Task: estimate the r2SCAN+rVV10 result for a freestanding ZrO2 membrane with (011) faces and 8 cation layers, derived from the polar oIII polymorph (Pca2_1) (polar direction c, strained +1.5% along both in-plane directions, no surface passivation, sides designated by the polarization of the bulk-truncated slab) (remark: not checked against measurements).
Answer: in-plane σ_bulk parallel to the 5.35 Å cell edge at the same strain (σ > 0 in tension) 5.43 GPa, yy component of the bulk stress tensor at equal strain (x along the 5.35 Å cell vector, z along the film normal, positive for tension) 4.62 GPa and magnitude of the in-plane shear stress along the 5.35 Å cell edge in the bulk crystal at the same strain 0.01 GPa